| crystal | symmetry | functional | electron band mass [m_0] |
|---|---|---|---|
| AlWN3 | #11 | rev-vdW-DF2 | 0.68 |